Q: What does ωB97X-D3(BJ) give for gaseous Ti(allyl)Cl3⁻ (doublet, anion of: (allyl)trichlorotitanium)?
A: The smallest Cl-Ti-allyl angle is 103 degrees and the largest Cl-Ti-allyl angle is 117 degrees.